DFT results

HSE06 on r²SCAN geometries run on amorphous oxide with a metal composition of In:Ga:Zn = 3:1:1, O atom (bonded to 1 In, 1 Ga and 2 Zn at 1.97 to 2.14 Å), defect-free, quenched sample 7 (remark: such values missed their lab check; a learned potential made the glass) finished: oxygen-17 quadrupolar coupling C_Q = -1.82 MHz
PBEsol on rescaled r²SCAN geometries run on HfN (Fm-3m), substrate-free layer, 0.23 nm thick, parallel to the (100) plane, 1 atomic layer, 300 K, current along [011] (remark: not checked against measurements; functionals differ widely on its moments) finished: width-normalized ballistic conductance at ΔEF = -0.2 eV = 3.02 G₀/nm, width-normalized ballistic conductance at ΔEF = -0.1 eV = 3.62 G₀/nm, width-normalized ballistic conductance at ΔEF = +0.1 eV = 4.76 G₀/nm, width-normalized ballistic conductance at ΔEF = +0.2 eV = 5.21 G₀/nm
r²SCAN+rVV10 run on Ta cluster of 4 atoms on β-Si3N4(10-10) carrying 4.5 NH2/nm² and 4.5 NH/nm², lowest flat-lying form (remark: may include a change of the surface itself; the flat form isn't level) finished: shortest Ta-Ta distance in the cluster = 2.43 Å, distance to the nearest surface H atom = 2.16 Å, cluster net charge from Bader analysis = 0.40 e, net Hirshfeld spin moment of the cluster = 0.1 μB, adhesion energy from a single-point free-cluster reference at the supported geometry (positive if bound) = 3.91 eV
PBEsol ΔSCF on r²SCAN+rVV10 geometries run on GaN(0001) surface with 3/4 of the topmost Ga atoms terminated by OH and the remaining 1/4 by H2O, C atom (in C5H16NSi, which has no bond to the surface; bonded to 3 H and Si; C-Si 1.87 Å) of reacted SiMe3(NMe2) (turned into C5H16NSi (with H from the slab, with no bond to the surface)), coverage 0.95 per nm² (remark: not checked against measurements; the slab has an unscreened polarization field; the surface is metastable, as it has a lower form; other products may be lower) finished: C 1s core-level shift relative to C bonded to 3 H and one Si in gas-phase SiMe3(NMe2) = 0.97 eV
RPBE on r²SCAN+rVV10 geometries run on ferroelectric Pca2_1 ZrO2(001) film sandwiched between W(110) electrodes under short-circuit conditions, 8 cation planes thick, bcc W strained to fit the film, abrupt single-domain model, polarization counted from cubic fluorite, with 1/2 O removed and 1/2 F added for each outermost cation at its top interface, polarized toward the top interface (remark: not checked against measurements; includes any change in the interface's reconstruction) finished: energy change from the stoichiometric interface (relative to O2 and F2 at 0 K, uncorrected) = 0.26 eV per O replaced
HSE06 run on wurtzite AlN (P63mc), Li on Al's site next to a vacancy of N, charge -2, spin 1/2, about Cs symmetry, nucleus: Al with 3 N at 1.90 to 1.92 Å, with the most spin finished: aluminum-27 nuclear quadrupole coupling eQV_zz/h = -1.45 MHz, η_EFG = 0.59, net spin within the atom's Voronoi cell = 0.262 electrons, atomic s spin population ρs (PAW sphere) = 0.050 electrons, PAW-sphere p spin population of the atom = 0.063 electrons, Nd↑ − Nd↓ in the atom's PAW sphere = 0.002 electrons
rev-vdW-DF2 run on Si2H6* → SiH3SiH2* + H* step on Si-terminated NbSi2(10-12) at a CH3O precoverage of 7.8 nm⁻², 1.53 nm² cell (remark: this method missed its lab check on clean surfaces' barriers; the surface itself rearranges; an adsorbed state may be short-lived; the barrier may be far too high, as the top wasn't joined to the reactant; no saddle, as the path falls straight to the products) finished: energy of the highest point on the proposed reaction path with respect to the isolated adsorbed products = 0.42 eV
RPBE on rescaled PBEsol geometries run on Co (P63/mmc), (20-21) surface plane, unreconstructed, terrace ending in a close pair of planes, vicinal to (10-10), second lowest-energy edge termination in PBEsol, whose least coordinated atom is Co with 6 neighbours (remark: not checked against measurements) finished: E_surf = 2.35 J/m2 [measured: Co (phase not stated): mean surface energy 1.95 J/m² (at melting point)]
HSE06 ΔSCF on r²SCAN geometries run on non-crystalline In-Zn oxide of metal composition In:Zn = 1:5, Zn atom (neighbours O at 1.93, 2.00 and 2.07 Å; H at 1.62 Å; nearest metal Zn at 2.57 Å; 1.62 Å from the defect) at an O vacancy holding one H (charge +1; as H on metal; the missing O was bonded to 4 Zn; nearest metals Zn at 1.9 Å, Zn at 2.0 Å, Zn at 2.1 Å, Zn at 3.1 Å and Zn at 3.1 Å) (remark: not checked against measurements; a learned potential made the glass; without the cell's charged background, about 0.2 eV higher per unit of positive charge) finished: zinc 2p core-level binding energy minus its mean value in the film without defects = 0.48 eV
r²SCAN with HSE06 band edges run on InAl3As4 (P-43m), Cl substituting for As (Cl_As), an ordered alloy, with the pure elements as reservoirs (remark: not checked against measurements) finished: energy of defect formation with the Fermi level at the gap centre = 0.94 eV, stable charge state q at midgap EF = 2 e
rev-vdW-DF2 run on reaction Al(hfac)I2* → AlI2* + hfac* on Al/Cu-terminated θ-CuAl2(101), hfac: hexafluoroacetylacetonate (remark: this method missed its lab check; DFT didn't follow the whole path) finished: forward activation barrier from the adsorbed reactant = 0.62 eV, saddle-point energy with respect to the gaseous reactant = -1.25 eV
r2SCAN run on non-crystalline In-Ga oxide of metal composition In:Ga = 1:1, Ga atom (with a share of the trapped electrons; neighbours O at 1.89, 1.90 and 1.94 Å; nearest metal In at 2.66 Å; 1.97 Å from the defect) at an O vacancy holding one H (charge -1; as H on metal; the missing O was bonded to 1 In and 2 Ga; nearest metals Ga at 2.0 Å, Ga at 2.2 Å, In at 2.3 Å, In at 2.8 Å and In at 3.5 Å) (remark: such values missed their lab check; a learned potential made the glass; metals trap two of the electrons, and in HSE06 such forms are almost never as stable as charge +1; includes a lasting rearrangement of the glass) finished: ⁷¹Ga NMR quadrupolar coupling parameter C_Q = -24.3 MHz, quadrupolar asymmetry = 0.34
HSE06 run on cubic BN, Si substituting for B complexed with a vacancy on the B sublattice (Si_B–V_B), charge +1, spin 3/2, about Cs symmetry, nucleus: N with 2 B at 1.52 Å and 1 Si at 1.65 Å, 2.6 Å from the atom with the most spin finished: ¹⁴N HFC principal value Aii (lowest in magnitude) = 13.6 MHz, ¹⁴N HFC principal value Aii (second largest in magnitude) = 13.9 MHz, A(¹⁴N) principal value (largest in magnitude) = 29.7 MHz, core-polarization contribution to the ¹⁴N isotropic hyperfine coupling constant = -5.28 MHz
HISS run on zinc-blende GaAs (F-43m), Na on Ga's site, net spin 0 μB at charge 0 and 1 μB at charge -1 (remark: the spin is unsure; may be a broken-symmetry spin state; from an extrapolated curve; such barriers missed their lab check, and real ones can be far lower) finished: classical hole capture barrier at charge -1 from the configuration coordinate diagram = 0.00 eV, ΔEb for h⁺ capture (Marcus), initial charge state -1 = 0.00 eV
PBEsol on HSE06 geometries run on cubic Y2O3, N substituting for O complexed with Si substituting for Y (N_O–Si_Y), charge +3, spin 1/2, on the Y site with 6 O at a mean 2.28 Å, about C1 symmetry, nucleus: Y with 6 O at 2.17 to 2.66 Å, 3.48 Å from the atom with the most spin finished: net spin within the atom's Voronoi cell = 0.006 electrons
optB86b-vdW on r²SCAN geometries run on TaN (P-62m), La diffusion by exchange with a vacancy, on Ta's site, paired with a vacancy of Ta (remark: not checked against measurements; may not be converged with the cell's size; a structure wasn't relaxed in its final electronic state) finished: solute–vacancy binding energy (positive = attractive) = 0.56 eV
HSE06 run on C on Si's site near the interface of nitrided SiO2 on the polar faces of 4H-SiC, 0.9 Å into the amorphous SiO2 from interface 2, the C face, (000-1), of 4H-SiC against nitrided SiO2, at a site bonded to 1 C + 3 O (remark: one site in one model; a metastable level; includes a wider rearrangement of the stack; not converged with the cell's size; its depth differs with its charge; this method missed its lab check) finished: E(+2/+1) − EV in terms of the 4H-SiC valence band edge = 0.14 eV, energy of the 4H-SiC CBM above the +2/+1 transition level = 2.99 eV, Fermi level above the amorphous SiO2 VBM at which charge states +2 and +1 have equal formation energy = 2.42 eV, E_CBM(a-SiO2) − ε(+2/+1) = 5.05 eV
transition-state theory on rev-vdW-DF2//r²SCAN+rVV10 run on SiO2(101) (α-cristobalite, 4.9 single silanols/nm²), reaction Sn-O-H* + Sn(NMe2)4 → Sn-O-Sn(NMe2)3* + HNMe2 (next cycle's ligand exchange; following O-H* + SnCl4 → O-SnCl3* + HCl and then O-SnCl3* + H2O → O-SnCl2(OH)* + HCl and then O-SnCl2(OH)* + H2O → O-SnCl(OH)2* + HCl and then O-SnCl(OH)2* + H2O → O-Sn(OH)3* + HCl; the grafted Sn is bonded to one O and one OH of the surface), 1.63 nm² cell (remark: r2SCAN+rVV10 missed its lab check on barriers; a barrierless path may exist; the products lie above the transition state; the starting surface has a lower form) finished: log10 k for the surface reaction of the adsorbed reactant (k in s⁻¹, 100 °C) = 11.9
PBEsol run on wurtzite GaN with 8.33% of the anions replaced by P, stress-free, Ga48P4N44 cell (remark: not checked against measurements) finished: unit-cell parameter a = 3.237 Å, lattice constant c = 5.275 Å
PBEsol ΔSCF on HSE06 geometries run on monoclinic HfO2(001)/amorphous SiO2 stack, O atom (bonded to 2 Si at 1.62 to 1.66 Å with an angle of 118°; 5.2 Å from the defect's centre; 1.2 Å into the amorphous SiO2 from the interface) at an O vacancy (charge -1; spin moment 1 μB; 2.5 Å into the monoclinic HfO2 from the interface) in a stack (remark: atoms' shifts narrowly missed their lab check; one small model of the interface; the mean of any spin-split line; includes this model's interface dipole) finished: O 1s CLS vs. the average BE in the defect-free m-HfO2 interior = 0.99 eV
r²SCAN+rVV10//rev-vdW-DF2 run on reaction iPr-amd* → CH3CH(CH3)NC(CH2)NCH(CH3)CH3* + H* on Al/Cu-terminated η2-CuAl(001) (axes b < c < a), iPr-amd: N,N'-diisopropylacetamidinate (remark: the same calculation in rev-vdW-DF2 missed its lab check) finished: forward activation barrier from the adsorbed reactant = 1.56 eV
optB88-vdW//rev-vdW-DF2 run on SiH2I adsorbed on Co/Si-terminated CoSi(100) precovered with 3.4 CH2CHCH2 per nm², 1.17 nm² cell (remark: the same calculation in rev-vdW-DF2 missed its lab check on clean surfaces; the layer rearranges into a higher form than its reference, and a lower one may exist) finished: E_form (ref. SiH4(g), HI(g), H2(g)) = -1.98 eV, ΔΔE_ads vs. clean surface (positive = weaker binding) = 0.56 eV
r²SCAN+rVV10 run on bare monoclinic ZrO2(-111), C atom (in C3H9Si; bonded to 3 H and Si; one of 3 alike) of reacted SiMe3(OMe) (split into C3H9Si (on O) and CH3O (on Zr)), coverage 0.75 per nm² (remark: other products may be lower) finished: bond distance R(C–H) = 1.09 Å, bond distance R(C–Si) = 1.87 Å, height relative to the topmost heavy atom of the surface before adsorption = 2.3 Å
RPBE//r²SCAN+rVV10 run on (01-12) surface of α-AlF3 at its pentacoordinate site, ligand transfer F* + AlCl(CH3)2 → Cl* + AlF(CH3)2, which hands Cl to a top Al atom (originally bonded to 5 F; already with 1 Cl in place of as many F), 1.92 nm² cell (remark: not checked against measurements) finished: most strongly bound state energy found, relative to the isolated reactants = -1.33 eV
PBEsol on HSE06 geometries run on InP, In-on-P antisite (In_P), charge -1, spin 1/2, about Cs symmetry, nucleus: In with 3 P at 2.58 Å and 1 In at 2.63 Å, 2.63 Å from the atom with the most spin (remark: the isotropic part lacks core polarization) finished: Fermi contact hyperfine parameter a of ¹¹⁵In = -92.8 MHz, ¹¹⁵In anisotropic HF coupling A_aniso (A∥ = A_iso + 2A_aniso) = 0.69 MHz
RPBE on r²SCAN+rVV10 geometries run on (001)-oriented polar orthorhombic ZrO2 (space group Pca2_1) between short-circuited titanium-terminated TiN(111) electrodes, 8 cation planes thick, rock-salt TiN strained to fit the film, abrupt single-domain model, polarization counted from cubic fluorite, with 1/2 N added for each outermost cation at its top interface, polarized toward the top interface (remark: the same calculation in HSE06 missed its lab check) finished: electron Schottky barrier height with polarization pointing away from the interface = 0.81 eV, electron barrier Φe at the interface with positive bound polarization charge = 0.44 eV, hole barrier Φh at the interface with negative bound polarization charge = 3.14 eV, EF − EV at the interface that the polarisation points towards = 3.51 eV
LDA run on AbbA CbA structure of the antiparallel (AP) bilayer with MgCl2 above GaS, sites lettered from the bottom, anions in capitals, strained to a common lattice (remark: not checked against measurements) finished: relative energy ΔE referenced to AbbA BaC stacking = 1.44 meV per unit cell, interlayer spacing d (between the facing atomic planes) = 3.020 Å, change in electrostatic potential from the bottom vacuum to the top vacuum = 134.5 mV, interlayer shear mode (SM) frequency for rigid layers = 18.4 cm⁻¹, wavenumber of the rigid-layer breathing mode = 35.7 cm⁻¹
r²SCAN+rVV10 run on H-terminated 4H-SiC(000-1) (one H per top C) with 9.2 H per nm² replaced by Br, 0.98 nm² cell (remark: a rebuilt layer, which a real surface needn't reach; from a provisional projection; on the hexagonally stacked one of this polytype's two terraces) finished: average Br–Si ICOHP of added Br bonded to 1 Si = -6.97 eV, ICOBI bond index of the Br–Si bonds, averaged over added Br with Si coordination number 1 = 0.93
harmonic transition-state theory on rev-vdW-DF2 run on transfer of one oxygen atom from HCOOH* to the surface, leaving CHOH*, on Ru(0001) initially covered with 1.9 Cp rings/nm², 1.59 nm² cell (remark: this method missed its lab check on clean surfaces' barriers) finished: log10 of the forward rate coefficient in s⁻¹ at 200 °C = 4.9, log10 of the forward rate coefficient in s⁻¹ at 300 °C = 6.2, log10 of the forward rate coefficient in s⁻¹ at 400 °C = 7.1
HSE06 run on threefold-coordinated As with a dangling bond, bonded to one As, one Ga and one In, near the interface of Al2O3 on the As-terminated In0.5Ga0.5As(001) surface, 1.4 Å into the In0.5Ga0.5As from interface 2, the lower As-terminated (001) face of In0.5Ga0.5As against Al2O3, total charge 0, reaction: As-H + H′2 → As-H′ + HH′ (remark: one path at one site in one model; an end point may not be fully relaxed; more than one step, with one saddle converged; not checked against measurements) finished: reverse barrier = 0.88 eV
B3LYP-D4/C-PCM run on first intermediate (IM1) of the aqueous Si(OH)2F-OSiH3 + H3PO4 reaction (Si–O cleavage, SiO2 cluster model), 6 further explicit waters, etchant at 1 mol/L, associative path; at this point: adduct finished: Si–O distance to the leaving group = 1.653 Å
RPBE//rev-vdW-DF2 run on Hacac* → acac* + H* on the Al/Ru-terminated RuAl(110) surface, Hacac: acetylacetone (enol), acac: acetylacetonate finished: forward activation barrier from the adsorbed reactant = 0.42 eV, saddle-point energy with respect to the gaseous reactant = 0.45 eV